Computed values

the reaction Ir(Me-amd)(CO)2* → Ir(Me-amd)(CO)* + CO* on Ir(111) precovered with 1.9 Me-amd per nm², 1.61 nm² cell, Me-amd: N,N'-dimethylacetamidinate
functional: rev-vdW-DF2
stretched Ir-C bond length in the TS geometry (bond breaking): 2.66 angstrom
absolute value of the transition-state imaginary frequency, frozen slab: 35 cm⁻¹
total net Bader charge of the adsorbed species in the TS geometry: -0.54 e
zero-point vibrational energy correction to the forward reaction barrier: 0.00 eV